Task: estimate the DFT (PBEsol) result for Ir substituting for Co in WCo [P63/mmc] (1 in 18).
Answer: substitutional energy 0.0 eV

Q: What does r2SCAN+SOC give for the (100) surface of Nb3Si2 [P4/mbm] (16.8 Å film) (remark: doubtful: it includes the strain energy of another functional's geometry)?
A: The surface formation energy is 2.6 J/m^2.

Q: What does hybrid DFT (HSE06) give for O_F (site 1 of 3) in CaCuF₅ [C2/c] (10% O) (remark: not the ground state)?
A: The calculated maximum gap around the Fermi energy is 4.334 eV, the calculated energy separation between the highest filled and lowest empty states is 2.573 eV, the net spin magnetization integrated over the cell is 5 μ_B and the maximum site-projected spin moment is 1.297 μ_B.

Task: estimate the DFT-LDA result for Zr_Nb (site 1 of 2) in NbIr [Pmma] (1 in 12) (remark: doubtful: it includes the strain energy of another functional's geometry).
Answer: substitutional energy -0.2 eV

Q: What does DFT (r2SCAN) give for HfAgZn [I4mm]?
A: The average volume per atom is 17 Å³/atom.

Q: What does hybrid DFT (HSE06) give for Hf₂Zr₆AsP₇ [P4/mmm] (far pair)?
A: The DOS near EF (about ±0.4 eV) is 0.368 states/eV per atom.

Task: estimate the DFT (r2SCAN) result for neutral V_Ni (site 5 of 5) in MnNi₁₄Sn [P4/mmm] (32-atom cell).
Answer: DOS near EF (about ±0.4 eV) 0.965 states/eV per atom, spin polarization P close to the Fermi level -63.79 %, net spin magnetization integrated over the cell 24.41 μ_B and maximum site-projected spin moment 3.809 μ_B

Q: What does DFT (r2SCAN) give for Mn_Ti in Ba₂Ti₂O₅ [P4/mmm] (1 in 8)?
A: The DOS near EF (about ±0.4 eV) is 0.240 states/eV per atom, the spin polarization P close to the Fermi level is -32.65 %, the net spin magnetization integrated over the cell is 1.044 μ_B and the maximum site-projected spin moment is 4.137 μ_B.

Task: estimate the mBEEF result for the (110) surface of Cs5HBr4 [I4/mmm] (10.7 Å film).
Answer: ionisation energy 4.0 eV

Task: estimate the mBEEF result for BaO₄ [C2/c] (remark: doubtful: it includes the strain energy of another functional's geometry).
Answer: ΔEf -1.2 eV per atom

Task: estimate the mBEEF result for Sr_K (next to 4 F and 2 H) in K₂HF [P4/mmm] (1 in 16) (remark: doubtful: it includes the strain energy of another functional's geometry).
Answer: substitutional energy 1.3 eV

Q: What does DFT (r2SCAN) give for TiMo₆ [C2/m]?
A: The DOS near EF (about ±0.4 eV) is 0.519 states/eV per atom.

Task: estimate the TPSS result for a nanosheet of In₂S₃ [Cm] (2 layers) (remark: doubtful).
Answer: conduction band minimum below the vacuum level 4.9 eV

Task: estimate the PET-MAD-S 1.6 (machine-learned potential) result for the RaCoO₆At (112̄0) surface [P312] (10.4 Å film).
Answer: surface formation energy 0.9 J/m^2

Task: estimate the DFT (PBEsol) result for Bi_Ga in SC16 GaAs [Pa3̄] (1 in 16).
Answer: substitutional energy 1.1 eV

Q: What does HISS give for TiV5Mo2 [I4/mmm]?
A: The average volume per atom is 14 Å³/atom.

Task: estimate the DFT (r2SCAN) result for ScGa₁₁Ge₆O₃₀ [P1].
Answer: shear modulus (VRH average) 68.74 GPa, VRH Young's modulus 182.3 GPa, Sc₂GeO₅–Ga₂GeO₅ mixing energy (C2/c endmembers as reference) 7.837 meV atom⁻¹, ν_VRH 0.326, speed of sound (longitudinal, polycrystalline) 7.046 km s⁻¹ and shear sound speed (polycrystalline) 3.582 km s⁻¹

Task: estimate the r2SCAN+D3(BJ)-ATM result for the CsRb₄F₅ (010) surface [C2/m] (8.0 Å film).
Answer: ionisation energy 5.6 eV

Task: estimate the WC result for Mg_Na in monoclinic NaOH [P2₁/m] (1 in 8) (remark: doubtful: it includes the strain energy of another functional's geometry).
Answer: substitutional energy -0.5 eV

Q: What does DFT (r2SCAN) give for the rhombohedral V₂O₃ (101̄1) surface (7.9 Å film) (remark: doubtful)?
A: The DOS near EF (about ±0.2 eV) is 0.432 states/eV per atom, the spin polarization P close to the Fermi level is 51.91 % and the maximum site-projected spin moment is 1.736 μ_B.

Task: estimate the r2SCAN+D3(BJ) result for neutral V_La (next to 3 S and 3 Te) in La₈GeTe₄S₃ [R3̄m] (32-atom cell, from the pure elements).
Answer: E_form 2.5 eV

Q: What does r2SCAN+D3(BJ) give for a sheet of Sn4TeS7 [P3m1] (2 layers) (remark: doubtful)?
A: The conduction band minimum below the vacuum level is 5.7 eV.

Task: estimate the PBEsol+DMFT result for the FeCoNi₂ (101̄0) surface [P3̄m1] (4.3 Å film).
Answer: calculated band gap 0.0 eV

Task: estimate the rVV10 result for a sheet of CaPb2Br6 [C2/m] (1 layer).
Answer: cleavage energy Ecl 0.2 J/m^2

Q: What does WC give for the LaYCo₂ (010) surface [Amm2] (4.0 Å film) (remark: doubtful)?
A: The DOS near EF (about ±0.2 eV) is 1.153 states/eV per atom.

Task: estimate the rVV10 result for neutral V_H (site 4 of 4) in AgCN₄H₄ [P1̄] (40-atom cell, from the pure elements).
Answer: E_form 1.9 eV

Task: estimate the DFT (PBEsol) result for Np₄SO₃ [Pm3̄m] (remark: doubtful).
Answer: calculated band gap 0.0 eV

Task: estimate the rev-vdW-DF2 result for the GeSiC (110) surface [I4₁md] (5.9 Å film).
Answer: vacuum work function 5.2 eV

Q: What does DFT (PBEsol) give for neutral V_Tl (site 2 of 2) in CsRbTl₂I₄ [P2/m] (32-atom cell)?
A: The calculated maximum gap around the Fermi energy is 2.756 eV and the calculated energy separation between the highest filled and lowest empty states is 0.000 eV.

Q: What does DFT (PBEsol) give for the MgZn₄Se₅ (100) surface [I4̄] (13.5 Å film)?
A: The ionisation energy is 5.8 eV.

Q: What does hybrid DFT (HSE06) give for a nanosheet of Hf₃Se₂?
A: The vacuum work function is 3.9 eV.

Q: What does DFT (PBEsol) give for Sn₃Sb₂As [I4/mmm]?
A: The DOS near EF (about ±0.2 eV) is 0.443 states/eV per atom, the shear modulus (VRH average) is 30.23 GPa, the VRH Young's modulus is 78.11 GPa, the elastic stiffness constant C11 is 102.4 GPa, the elastic stiffness constant C12 is 63.21 GPa and the elastic stiffness constant C13 is 22.18 GPa.